Computed values

the (112) slab of tetragonal WSi2 with one Hf atom substituted at the W site 5.1 Å below its Si-terminated surface was studied in RPBE on rescaled rev-vdW-DF2 geometries (remark: the same calculation in rev-vdW-DF2 missed its lab check on pure metals), where its ΔE_sub (Hf from Hf(s), W to W(s)) equals 0.40 eV.

Within BEEF-vdW on rescaled rev-vdW-DF2 geometries, the P_Sc defect in the topmost plane of the Sc-terminated (010) surface of ScSi (axes c < a < b, P relaxes off the site) (remark: the same calculation in rev-vdW-DF2 missed its lab check on pure metals; run without spin, though it may be magnetic; metastable, as the impurity lies over 1 eV lower away from the site) is found to have a ΔE_sub (P from PH3(g) − 3/2 H2(g), Sc to Sc(s)) of 1.55 eV and a segregation energy E_seg with respect to the same type of site at a depth of 4.8 Å (negative if this site is favoured) of -1.25 eV.

Within RPBE on rescaled rev-vdW-DF2 geometries, a substitutional I impurity at a lattice site 5.4 Å beneath the (100) surface of Cu (remark: the same calculation in rev-vdW-DF2 missed its lab check on pure metals) is found to have a ΔE for host + HI(g) → host with I replacing one Cu + ½ H2(g) + Cu(s) of 2.68 eV.

a substitutional Cl impurity at a lattice site 2.1 Å beneath the (0001) surface of Ru was studied in r2SCAN+rVV10 on rescaled rev-vdW-DF2 geometries (remark: the same calculation in rev-vdW-DF2 missed its lab check on pure metals), where its ΔE for host + HCl(g) → host with Cl replacing one Ru + ½ H2(g) + Ru(s) equals 4.56 eV and its segregation energy E_seg with respect to the same type of site at a depth of 4.2 Å (negative if this site is favoured) equals 0.03 eV.